First-principles data

Calculations on tetragonal YS$_{2}$ (yttrium disulfide) (space group P4$_{2}$/mnm) with SCAN (remark: doubtful: it includes the strain energy of another functional's geometry) yield a formation energy of -1.56 eV per atom.